Simulation summary

crystal	symmetry	theory	result
Al4BaSe7	Pc, monoclinic	r²SCAN+rVV10	average phonon frequency of the Ba atoms 49 1/cm; average phonon frequency of the Al atoms 318 1/cm; average phonon frequency of the Se atoms 142 1/cm
MgPd2	Pnma	DFT (r2SCAN)	average phonon frequency of the Mg atoms 251 1/cm; average phonon frequency of the Pd atoms 124 1/cm
Nb2SnC MAX phase	P63/mmc	DFT (r2SCAN)	average phonon frequency of the Nb atoms 189 1/cm; average phonon frequency of the Sn atoms 127 1/cm; average phonon frequency of the C atoms 550 1/cm
Hg2CdZnS4	I-42m	DFT (r2SCAN)	average phonon frequency of the Hg atoms 57 1/cm; average phonon frequency of the Cd atoms 97 1/cm; average phonon frequency of the Zn atoms 143 1/cm; average phonon frequency of the S atoms 248 1/cm